Calculated properties

B2GP-PLYP-D3(BJ)//ωB97X-D3(BJ) gives the gas-phase dissociative electron attachment e⁻ + PhCF3 → C7H4F3 (SMILES FC(F)(F)c1[c]cccc1) + H⁻ (parent molecule: trifluoromethylbenzene) (remark: not checked against measurements) a thermochemical onset at 0 K of 4.34 eV. DFT-PBEsol predicts that a step kink (close-packed steps, A/B alternating) on the (0001) surface of Ru in P6_3/mmc (no reconstruction, (-1 3 -2 18) vicinal surface with 8.4 Å wide terraces and a kink-kink distance of 6.7 Å, average of A- and B-type steps, average for 10-fold coordinated Ru atoms (neighbors within 3.15 Å)) has a displacement u_⊥ from the bulk lattice site (normal to the vicinal plane, positive outwards) of 0.01 Å, an average bond length change relative to bulk of -0.3 % and a centre of gravity of the occupied d states referenced to the Fermi energy of -2.87 eV.